With r²SCAN+rVV10, we obtain for an isolated Sb adatom at a close-packed step edge of Ir(100) (remark: not checked against measurements) an adsorption energy at the step's foot, from the free atom (negative if bound) of -5.831 eV.
Calculations on a lone W adatom at a square-microfaceted A step on Cu(111) with DFT-PBEsol (remark: the same calculation in r2SCAN+rVV10 missed its lab check on metal adatoms; the adatom is metastable, as it's lower once it enters or rearranges the surface) yield an adsorption energy at the step's foot, from the free atom (negative if bound) of -5.009 eV.
With r²SCAN+rVV10, we obtain for a single Pt adatom at a close-packed step of Pt(100) (remark: this method missed its lab check on metal adatoms; the program warned about an electronic state) an adsorption energy at the step's foot, from the free atom (negative if bound) of -5.746 eV.
With r²SCAN+rVV10, we obtain for Ru/Os(0001) (single adatom, B step, triangular microfacet) (remark: this method missed its lab check on metal adatoms; functionals disagree on its spin) an adsorption energy at the step's foot, from the free atom (negative if bound) of -6.149 eV.
Calculations on a lone Mg adatom at a square-microfaceted A step on Zn(0001) with RPBE (remark: the same calculation in r2SCAN+rVV10 missed its lab check on metal adatoms) yield an adsorption energy at the step's foot, from the free atom (negative if bound) of -1.163 eV.
Calculations on a lone Pt adatom at a square-microfaceted A step on Co(0001) with RPBE (remark: the same calculation in r2SCAN+rVV10 missed its lab check on metal adatoms) yield an adsorption energy at the step's foot, from the free atom (negative if bound) of -5.336 eV.